Simulation summary

According to transition-state theory on HSE06-D3(BJ)//r2SCAN+rVV10, the reaction C6H11* + H2O → C6H12O + H* at a full inhibitor layer of 3-hexyne (bound by hexyne + H* → C6H11*; 2.8 per nm²) on wurtzite CoO(0001) with 5.7 bridging OH per nm² (a model of native cobalt oxide) (1.40 nm² cell, gas at 10 Pa) (remark: r2SCAN+rVV10 missed its lab check on layers' densities and losses; a higher saddle may lie on the way; a lower path may exist; includes a rearrangement of the surface; with estimated vibrations) has a log10 of the site-normalised net rate (s⁻¹) at 150 °C, parallel reactions not considered of -17.2, a log10 of the site-normalised net rate (s⁻¹) at 250 °C, parallel reactions not considered of -13.8, a log10 of the site-normalised net rate (s⁻¹) at 350 °C, parallel reactions not considered of -11.4 and a log10 of the site-normalised net rate (s⁻¹) at 450 °C, parallel reactions not considered of -9.7. According to transition-state theory on rev-vdW-DF2//r2SCAN+rVV10, the reaction O-H* + Co(iPr-amd)2 → O-Co(iPr-amd)* + HiPr-amd (Co(iPr-amd)2 = bis(N,N'-diisopropylacetamidinato)cobalt) on amorphous SiO$_{2}$ with 4.1 OH per 100 Å² of surface (1.45 nm² cell, gas at 10 Pa) (remark: this method missed its lab check on sticking probabilities; from a constrained structure, not a true saddle; one patch of a glass that a learned potential made; the slab has a lower form; with estimated vibrations) has an activation energy for reaction out of the adsorbed state from the Arrhenius equation at 250 °C of 0.60 eV, a log10 of the forward rate constant from the adsorbed state (s⁻¹) at 250 °C of 3.5 and a log10 of the probability of reaction per gas-surface collision at 250 °C of -5.4. At the transition-state theory on rev-vdW-DF2//r2SCAN+rVV10 level, the reaction SiH(NMe2)3 → Si(NMe2)3* + H* (SiH(NMe2)3 = tris(dimethylamino)silane) at a full inhibitor layer of butanethiol (bound by BuSH → C4H9S* + ½ H2; 6.1 per nm²) on clean Cu(111) (1.48 nm² cell, gas at 10 Pa) (remark: not checked against measurements; a structure isn't fully relaxed; a surface atom is drawn up, over an unknown barrier; from a constrained structure, not a true saddle; its electronic state is in doubt; the final products' energy is unknown; with estimated vibrations) shows a log10 of the site-normalised net rate (s⁻¹) at 150 °C, parallel reactions not considered of -42.7, a log10 of the site-normalised net rate (s⁻¹) at 250 °C, parallel reactions not considered of -35.0 and a log10 of the site-normalised net rate (s⁻¹) at 350 °C, parallel reactions not considered of -29.7. At the transition-state theory on r2SCAN+rVV10 (no better than guessing on published processes) level, the initial uptake of bis(ethylcyclopentadienyl)ruthenium with no inhibitor on bare TiC(100) versus methylated amorphous SiO2 (a model of SiOCH), with 2.8 Si-CH3 and 1.4 OH per nm² (precursor at 10 Pa) (remark: this method missed its lab check on sticking probabilities; first steps on ideal surfaces, not a film's selectivity; one patch of a glass that a learned potential made; the limits are for a further step that takes 1 s or no time; the slab may have a lower form; this approach missed its lab check on selectivity; uptake on SiOCH may be too high) shows a lower bound on log₁₀(r_TiC(100)/r_SiOCH) at 150 °C of 6.3, a lower bound on log₁₀(r_TiC(100)/r_SiOCH) at 250 °C of 7.5, a lower bound on log₁₀(r_TiC(100)/r_SiOCH) at 350 °C of 5.4, an upper bound of the log10 uptake-rate ratio of TiC(100) to SiOCH at 150 °C of 18.0, an upper bound of the log10 uptake-rate ratio of TiC(100) to SiOCH at 250 °C of 13.7 and an upper bound of the log10 uptake-rate ratio of TiC(100) to SiOCH at 350 °C of 10.7. At the transition-state theory on HSE06-D3(BJ)//r2SCAN+rVV10 level, the reaction [C4H10O3P]H* + HfI4 → [C4H10O3P]HfI3* + HI at a full inhibitor layer of butylphosphonic acid (bound by BuPO3H2 + OH* → PC4H10O3* + H2O; 3.3 per nm²) on amorphous HfO$_{2}$ with 6.7 OH per 100 Å² of surface (1.19 nm² cell, gas at 10 Pa) (remark: not checked against measurements; from a constrained structure, not a true saddle; one patch of a glass that a learned potential made; the top may be a constrained point on the way into the layer; with estimated vibrations) shows a log10(k$_{rev}$/s⁻¹) at 250 °C of 5.4. According to transition-state theory on optB88-vdW//r2SCAN+rVV10, tricarbonyl(trimethylenemethane)ruthenium adsorbed on a full inhibitor layer of acetone (bound by acetone → C3H5O* + ½ H2; 4.4 per nm²), less one molecule per cell, on clean Ru(0001) (1.57 nm² cell, gas at 10 Pa) (remark: not checked against measurements; it binds more strongly between the inhibitors; with estimated vibrations) has a log10 of the equilibrium fractional coverage by the intact molecule at 250 °C, ignoring reactions of -5.3. According to transition-state theory on optB88-vdW//r2SCAN+rVV10, (cyclopentadienyl)indium adsorbed on a full inhibitor layer of aniline (bound by aniline → C6H6N* + ½ H2; 4.5 per nm²), less one molecule per cell, on pristine (100) surface of TiN (1.78 nm² cell) (remark: not checked against measurements; its electronic state is in doubt; with estimated vibrations) has an Arrhenius desorption activation energy of the intact molecule at 250 °C of 0.52 eV, a log10 of the rate coefficient for molecular desorption in s⁻¹ at 150 °C of 9.8, a log10 of the rate coefficient for molecular desorption in s⁻¹ at 250 °C of 11.1 and a log10 of the rate coefficient for molecular desorption in s⁻¹ at 350 °C of 11.8. According to transition-state theory on rev-vdW-DF2//r2SCAN+rVV10, the reaction O-H* + Ru(EtCp)(dmpd) → O-Ru(dmpd)* + EtCpH (Ru(EtCp)(dmpd) = (2,4-dimethylpentadienyl)(ethylcyclopentadienyl)ruthenium) on native oxide of molybdenum, modeled as amorphous MoO$_{3}$ with 4.1 OH per nm² (1.46 nm² cell, gas at 10 Pa) (remark: this method missed its lab check on sticking probabilities; a spin crossing wasn't calculated; an approximate top, which may be no true saddle; an electron probably moves on adsorption; its electronic state is in doubt; one patch of a glass that a learned potential made; the adsorbed molecule is an ion; the path was followed in a higher electronic state; with estimated vibrations) has a log10 of the forward rate constant from the adsorbed state (s⁻¹) at 250 °C of -0.8. According to transition-state theory on r2SCAN+rVV10, the reaction O-H* + MoO2Cl2 → O-MoO2Cl* + HCl at a full inhibitor layer of butylsilane (bound by SiH3(nBu) + H* → SiC4H11* + H2; 2.7 per nm²) on amorphous Al$_{2}$O$_{3}$ with 7.2 OH per 100 Å² of surface (1.11 nm² cell, gas at 10 Pa) (remark: not checked against measurements; one patch of a glass that a learned potential made; the slab has a lower form; with estimated vibrations) has a decadic logarithm of the rate constant for release of the gaseous product from the surface in s⁻¹ at 400 °C of 12.6 and a log10 of the probability of reaction per gas-surface collision at 400 °C of -2.0. At the r2SCAN+rVV10 level, the reaction Ru(dmpd)* + H2 → RuH(dmpd)* + H* (with that H on an atom that held the fragment) on a-TiO$_{2}$ (4.1 OH nm⁻²) bearing O-Ru(dmpd)* from O-H* + Ru(dmpd)2 → O-Ru(dmpd)* + Hdmpd (1.46 nm² cell) (remark: one patch of a glass that a learned potential made; the precursor's own reaction is doubtful) shows a d$_{TS}$(H–O) of the bond formed in the reaction of 1.29 Å, a d$_{TS}$(Ru–H) of the bond formed in the reaction of 1.75 Å, a H-H distance at the transition state, for a bond that the reaction breaks of 1.04 Å, a minimum possible magnitude of the transition state's imaginary frequency of 1179 cm⁻¹ and a zero-point energy of the transition state less that of the separated reactants of 0.10 eV. According to transition-state theory on rev-vdW-DF2//r2SCAN+rVV10, H2O adsorbed on a full inhibitor layer of trimethoxy(propyl)silane (bound by Si(nPr)(OMe)3 + H* → SiC5H13O2* + CH4O; 2.0 per nm²) on amorphous WO3 with 4.1 OH per nm² (a model of tungsten's native oxide) (1.46 nm² cell, gas at 10 Pa) (remark: r2SCAN+rVV10 missed its lab check on layers' densities and losses; one patch of a glass that a learned potential made) has a log10 of the equilibrium fractional coverage by the intact molecule at 250 °C, ignoring reactions of -8.4. At the HSE06-D3(BJ)//r2SCAN+rVV10 level, the reaction Si-H* + SiH3Cl → Si-SiH3* + HCl on Si0.5Ge0.5(100)-(2×1), with one H on each dimer atom (1.22 nm² cell) (remark: not checked against measurements; one random arrangement of the alloy) shows a ΔE$_{r}$ for forming the adsorbed products from the non-interacting reactants of 0.29 eV, an overall energy change of reaction from isolated reactants to isolated products of 0.43 eV and a desorption energy of the gaseous by-product of 0.15 eV. At the transition-state theory on rev-vdW-DF2//r2SCAN+rVV10 level, triisobutylaluminium adsorbed on a full inhibitor layer of butanethiol (bound by BuSH → C4H9S* + ½ H2; 6.1 per nm²), less one molecule per cell, on clean W(110) (1.48 nm² cell, gas at 10 Pa) (remark: not checked against measurements; the reference layer relaxed to a lower form; with estimated vibrations) shows a log10 of the equilibrium fractional coverage by the intact molecule at 250 °C, ignoring reactions of -10.0. At the r2SCAN+rVV10 level, the reaction O-H* + Hf(NMe2)4 → O-Hf(NMe2)3* + HNMe2 (Hf(NMe2)4 = tetrakis(dimethylamido)hafnium) at a full inhibitor layer of 3-hexyne (bound by hexyne → C6H10*; 0.6 per nm²) on disordered RuO$_{2}$/Ru(0001) with 3.8 OH nm⁻², a stand-in for ruthenium's native oxide (1.57 nm² cell) (remark: not checked against measurements; one patch of a glass that a learned potential made) shows a ΔE$_{r}$ for forming the adsorbed products from the non-interacting reactants of -3.52 eV. At the rev-vdW-DF2//r2SCAN+rVV10 level, the reaction [C4H9S]* + Hf(NMe2)4 → NMe2* + [C4H9S]Hf(NMe2)3 (Hf(NMe2)4 = tetrakis(dimethylamido)hafnium) at a full inhibitor layer of butanethiol (bound by BuSH → C4H9S* + H*; 2.5 per nm²), less one molecule per cell, on pristine (100) surface of TiC (1.21 nm² cell) (remark: not checked against measurements; crowded by its periodic images; from a constrained structure, not a true saddle) shows a ΔE‡ (from the adsorbed state) of 1.42 eV. At the transition-state theory on rev-vdW-DF2//r2SCAN+rVV10 level, tetrakis(dimethylamido)hafnium adsorbed on NiSi(010) (bare, space group Pnma, shortest axis b) (1.13 nm² cell, gas at 10 Pa) (remark: not checked against measurements; crowded by its periodic images; the slab has a lower form) shows a log10 of the equilibrium fractional coverage by the intact molecule at 250 °C, ignoring reactions of 0.0. At the transition-state theory on optB88-vdW//r2SCAN+rVV10 level, the reaction [C4H9S]* + Si(NCO)4 → NCO* + [C4H9S]Si(NCO)3 at a full inhibitor layer of butanethiol (bound by BuSH → C4H9S* + ½ H2; 5.9 per nm²) on clean Mo(110) (1.54 nm² cell, gas at 10 Pa) (remark: not checked against measurements; from a constrained structure, not a true saddle; its electronic state is in doubt; the top may be a constrained point on the way into the layer; with estimated vibrations) shows a log10 of the site-normalised net rate (s⁻¹) at 150 °C, parallel reactions not considered of -30.7, a log10 of the site-normalised net rate (s⁻¹) at 250 °C, parallel reactions not considered of -26.1 and a log10 of the site-normalised net rate (s⁻¹) at 350 °C, parallel reactions not considered of -22.9. At the HSE06-D3(BJ)//r2SCAN+rVV10 level, the reaction Si-H* + MoCl5 → Si-Cl* + MoHCl4 on Si(100)-2×1 fully covered by H–Si–Si–OH dimers with the same orientation along the row (1.18 nm² cell) (remark: r2SCAN+rVV10 missed its lab check on barriers; a lower path may exist; a lower, reacted state exists; includes a surface proton's move) shows a ΔE‡ (from the adsorbed state) of 1.27 eV.